Calculated properties

r²SCAN+rVV10//rev-vdW-DF2 gives TiNI2* dissociation into TiI2* and N* on the N/Ti-terminated TiN(100) surface (remark: this method puts whole depositions too far uphill) a reaction energy (each species adsorbed separately) of 3.00 eV.

GGA-PBEsol predicts that Cu divacancy in Cu (space group Fm-3m) (remark: not checked against measurements) has a binding energy (positive if they attract) (2 × Cu vacancy) of 0.05 eV.

B2GP-PLYP-D3(BJ)//ωB97X-D3(BJ) gives the gas-phase dissociation PhNHMe → C6H6N (SMILES [NH]c1ccccc1) + CH3 (parent molecule: N-methylaniline) (remark: not checked against measurements; spin-contaminated) a bond dissociation energy at 0 K of 3.19 eV.

B2GP-PLYP-D3(BJ)//ωB97X-D3(BJ) predicts that the gas-phase dissociative electron attachment e⁻ + Co(EtCp)H → Co(EtCp) + H⁻ (remark: not checked against measurements) has a thermochemical threshold energy at 0 K of 2.15 eV.

r²SCAN predicts that interstitial Cu at the Σ19 (331)[1-10] symmetric tilt grain boundary in diamond-cubic Si (defect charge +1, 1 atom per 0.97 nm² of GB plane) (remark: not checked against measurements; no finite-size charge correction) has a segregation energy from an interstitial site in bulk Si (negative if bound) (most stable site) of -0.22 eV.

DFT-LDA gives zinc blende GaN with Sb on 8.33% of the cation sites (stress-free, one quasi-random Ga44Sb4N48 cell) (remark: not checked against measurements) an energy relative to the wurtzite phase of 13.2 meV per formula unit.

r²SCAN+rVV10 gives a free-standing (100) film of 6 cation layers cut from monoclinic (P21/c) Hf0.5Zr0.5O2 (Hf and Zr in alternate planes, with 1 × (O replaced by NH) on each face per 27 Å² cell) (remark: not checked against measurements) a surface energy (mean of both faces, relative to the crystal and free NH3 and H2O at 0 K) of 2.74 J/m², an energy relative to the bulk monoclinic (P21/c) phase and free NH3 and H2O at 0 K of 782.8 meV per cation and an energy change from the bare film (per O replaced by NH, taking up NH3 and giving off H2O, negative if favorable) of 1.162 eV.

harmonic transition-state theory on rev-vdW-DF2 predicts that the surface reaction MoCl5_ads → MoCl4_ads + Cl_ads on Mo(110) with 10.7 × 10¹⁴ cm⁻² of preadsorbed NH (1.12 nm² of surface per periodic cell) (remark: this method missed its lab check on clean surfaces' barriers; the barrier may be too high, as the path starts above the reactants' lowest state; the layer rearranges into a higher form than its reference, and a lower one may exist; may be too fast, as any rise to the separated fragments isn't counted) has a log10 of the reaction probability per collision from the gas (300 °C, if the layer doesn't block it) of 0.0.

rev-vdW-DF2 predicts that Al(N(CH3)2)Cp adsorbed on Al/Rh-terminated RhAl(110) has a shortest bond from adsorbate Al to surface Rh of 2.50 Å, a shortest bond from adsorbate Al to surface Al of 2.72 Å, a shortest bond from adsorbate N to surface Al of 2.06 Å, a Al-N bond length within the adsorbate of 1.96 Å, a C-N bond length within the adsorbate of 1.48 Å and a longest Al-C bond length within the adsorbate of 2.23 Å.

transition-state theory on optB88-vdW//r²SCAN+rVV10 gives the reaction [C2H5O]* + HfCl4 → Cl* + [C2H5O]HfCl3 at a full inhibitor layer of ethanol (bound by EtOH + OH* → C2H5O* + H2O; 5.4 per nm²) on OH-terminated amorphous Al2O3 (7.2 OH nm⁻²) (1.11 nm² supercell, gas pressure 10 Pa) (remark: not checked against measurements; from a constrained structure, not a true saddle; one patch of a glass that a learned potential made; the slab has a lower form; with estimated vibrations) a Arrhenius activation energy of the reaction from the adsorbed state (250 °C) of 0.49 eV, a log10 of the rate constant of the reaction from the adsorbed state in s⁻¹ (250 °C) of 8.4 and a log10 of the reaction probability per collision (250 °C) of -0.3.

r²SCAN ΔSCF predicts that an In atom (with a share of the trapped electrons; neighbours O at 2.08, 2.16 and 2.20 Å; nearest metal Zn at 2.57 Å; 4.0 Å from the defect) at interstitial H (charge -1; as a hydroxyl; nearest metals Zn at 2.2 Å, Zn at 2.3 Å, Zn at 2.4 Å, Zn at 2.6 Å and In at 2.8 Å) in amorphous In-Zn mixed oxide with a molar In-to-Zn ratio of 1:3 (remark: not checked against measurements; a learned potential made the glass; it may ionize in a larger cell; metals trap two of the electrons, and in HSE06 such forms are almost never as stable as charge +1; without the cell's charged background, about 0.2 eV higher per unit of positive charge) has a core-level In 3d binding-energy shift (relative to its element's mean in the defect-free film) of -0.48 eV.

scalar-relativistic PBE0 gives an isolated neutral Ga–Ag atom pair (lowest electronic state found, head-on collision, vs. center-of-mass energy) (remark: not checked against measurements) a distance of closest approach (at 1 eV) of 1.889 Å, a distance of closest approach (at 3 eV) of 1.780 Å, a distance of closest approach (at 10 eV) of 1.585 Å, a distance of closest approach (at 30 eV) of 1.364 Å, a distance of closest approach (at 100 eV) of 1.107 Å and a distance of closest approach (at 300 eV) of 0.866 Å.